Crystal & Space group & Method & K$_0$ [GPa] \\
\hline
Hf2 Mg1 Pt2 & Immm & DFT (PBEsol) & 160 \\
SrCaSi & P42/mmc & SevenNet-0 (machine-learned potential) & 33 \\
YLaPdCu & F-43m & HISS & 69 \\
As1 Cu1 La1 & P$\bar{6}$m2 & DFT (PBEsol) & 94 \\
CuAl5O8 & F-43m & DFT (PBEsol) & 205 \\
LaNi2Al3 & P6/mmm & DFT (PBEsol) & 112 \\
Al2 Co1 Ti1 & P4/mmm & DFT (PBEsol) & 146 \\
Ag5 Y1 & F$\bar{4}$3m & DFT (r2SCAN) & 94 \\
ScTaN2O & Fmm2 & DFT (PBEsol) & 122 \\
OsAlO4 & P21/c & DFT (PBEsol) & 247 \\
Co1 Cu2 Ni3 & P3m1 & DFT (PBEsol) & 211 \\
Ba1 In1 Pt4 & F$\bar{4}$3m & DFT (PBEsol) & 147 \\
C1 Hf1 S1 W1 & P$\bar{6}$m2 & PET-MAD-S 1.6 (machine-learned potential) & 171 \\
MoVFeAl & P4mm & SevenNet-0 (machine-learned potential) & 150 \\
Al3 Ir2 Rh1 & P4/mmm & PET-OMat-S (machine-learned potential) & 214 \\
Co1 Fe1 Nb1 Si1 & F$\bar{4}$3m & MACE-MPA-0 (machine-learned potential) & 287 \\